DFT results

Q: What does HSE06 hybrid DFT give for Mn₃(PO₄)₂ (No. 14)?
A: The optical dielectric constant is 2.91, the optical index n is 1.71, the Δn is 0.021, the sub-bandgap reflectance is 0.068 and the electronic polarizability is 14.6 Å³ per formula unit.